First-principles data

[r²SCAN] YPbH (space group P-6m2): ⟨V_Bader⟩(Y) = 16.2 Å^3, ⟨V_Bader⟩(Pb) = 36.0 Å^3, ⟨V_Bader⟩(H) = 8.4 Å^3
[r²SCAN] Ba3Al2SnSi (space group Imm2): ⟨V_Bader⟩(Ba) = 31.9 Å^3, ⟨V_Bader⟩(Al) = 22.5 Å^3, ⟨V_Bader⟩(Sn) = 49.9 Å^3, ⟨V_Bader⟩(Si) = 45.2 Å^3